First-principles data

orthorhombic CrVB4 [Pmmm, No. 47] | LDA (VWN) | electronic density of states near the Fermi level (within about 0.4 eV): 0.547 states/eV per atom | spin polarization near the Fermi level: 17.90 % | largest local magnetic moment (spin contribution): 0.777 Bohr magnetons
CrW2 [C2/m] | r2SCAN | density: 15.99 g cm⁻³ | ⟨dNN⟩: 2.637 angstrom | unit-cell parameter a: 9.223 angstrom | b-axis length: 4.334 angstrom | lattice constant c: 5.339 angstrom | cell angle beta (conventional cell): 125.2 deg
hexagonal ScRbO2 [P6_3/mmc, No. 194], under an applied pressure of 6 GPa | GW (G₀W₀@r2SCAN) | theoretical Eg (direct): 6.153 eV
tetragonal LiNa3Se2 [P-4m2, No. 115] | HSE06 | unit-cell parameter a: 4.685 angstrom | lattice constant c: 6.627 angstrom | density: 2.670 g cm⁻³ | ⟨dNN⟩: 2.853 angstrom
NaAg2ScCl6 [R3] | HSE06 (remark: without LO-TO splitting) | ω_max(Γ): 283 cm^-1
orthorhombic Cd2Be2SeTe3 [Fmm2, No. 42] | r2SCAN (remark: without LO-TO splitting) | ω_max(Γ): 454 cm^-1
Fe2P-type Pd2Ge | PBEsol (remark: without LO-TO splitting) | ω_max(Γ): 241 cm^-1
orthorhombic Cu3Ge, uniaxially strained by -0.5% along [001] | r2SCAN | lowest ω_opt(Γ) (< 0 if imaginary): 105.3 cm^-1
monoclinic ZnHgMg2Te3Se [Pm, No. 6] | r2SCAN+D3(BJ) | orientationally averaged effective hole mass (harmonic average): 0.582 m0
tetragonal VTlCs2Se4 [I-42m, No. 121] | MACE-MPA-0 (machine-learned potential) | mean atomic volume: 37.0 Å^3/atom
monoclinic TlCsSe [C2/m, No. 12] | r2SCAN | mean atomic volume: 42.0 Å^3/atom
tetragonal Th2N2BrCl [P4mm, No. 99] | HSEsol | theoretical bandgap: 3.62 eV
trigonal NbZrGeS6 [P3m1, No. 156] | rVV10 (remark: without LO-TO splitting) | ω_max(Γ): 363 cm^-1
orthorhombic SnIn2Ca3 [Cmmm, No. 65] | r2SCAN (remark: doubtful) | electronic density of states near the Fermi level (within about 0.2 eV): 0.295 states/eV per atom
rhombohedral BP [R-3m, No. 166] | HSE06 (remark: doubtful: it includes the strain energy of another functional's geometry) | heat of formation: -0.38 eV atom⁻¹; vs measured: BP (cubic, F-43m): formation enthalpy = -115.5 kJ/mol (298 K)
trigonal SnGeSiO6 [P312, No. 149] | rigid-ion Morse (force field) (remark: without LO-TO splitting) | ω_max(Γ): 912 cm^-1